When the band of the Si-O stretch of OH bonded to Si (mixed with the motion of the slab's own bonds; 2 modes per cell) at the reacting site after the step O-HfCl3* + tBuOH → O-HfCl2(OtBu)* + HCl (earlier: HfCl4 binds at O-H and loses Cl as HCl) on α-cristobalite SiO2(101) slab bearing 4.9 single silanols (≡Si-OH) per square nanometer of surface (slab model with a cell area of 1.6 nm²) is calculated with rev-vdW-DF2 (remark: such values missed their lab check in r2SCAN+rVV10; the product may have lower forms), the harmonic wavenumber (intensity-weighted mean) is 939 cm-1.